{"formula": "Fe7Ru", "sg": "No. 229", "xc": "PBEsol", "lattice constant a [Å]": 5.696}
{"formula": "Al4GaAs2Sb3", "sg": "No. 8", "xc": "r2SCAN", "lattice constant a [Å]": 7.307, "lattice constant b [Å]": 4.234, "lattice constant c [Å]": 17.40, "density [g/cm³]": 4.316, "mean distance to the nearest neighbour [Å]": 2.549, "mean distance from Al to its 4 nearest neighbours [Å]": 2.580}